crystal & symmetry & system & measured & functional & result \\
\hline
PbF$_{2}$ & Fm$\bar{3}$m & - & band gap 5.0 eV (cubic) & optB88-vdW & calculated min. direct gap 4.605 eV \\
CuAu-type NiPt & - & (110) surface, 11.5 Å thick film & - & GGA-PBE & net magnetization 0.57 μ_B/atom \\